Calculated properties

- TaRu16Si15(110) surface (space group Fm-3m): PET-MAD, on structures that it relaxed and DFT didn't (remark: on the RuSi side of (110), next to Ru) barrier to splitting adsorbed H2 by a learned potential, which relaxed the structures 0.10 eV, transition-state energy for splitting H2 by a learned potential, which relaxed the structures -0.39 eV, energy of H2's fragments side by side by a learned potential, which relaxed the structures -0.41 eV